The (10-11) surface of α-Ti [P63/mmc] (15.4 Å film) was studied in PBEsol, where its specific surface energy equals 2.13 J/m2. Experiment gives Ti (P63/mmc) a mean surface energy of 1.7 J/m².